Computed values

gaseous GaH(NMe2)2⁻, doublet, anion of: bis(dimethylamido)hydridogallium
functional: ωB97X-D3(BJ)
remark: the ion is at best metastable
lowest Hirshfeld group spin population among the N(CH3)2 ligands: 0.10
max. Hirshfeld spin on one NMe2 ligand: 0.12

gaseous InH(NMe2)2⁻, doublet, anion of: bis(dimethylamido)hydridoindium
functional: ωB97X-D3(BJ)
lowest Hirshfeld group spin population among the N(CH3)2 ligands: 0.08
max. Hirshfeld spin on one NMe2 ligand: 0.11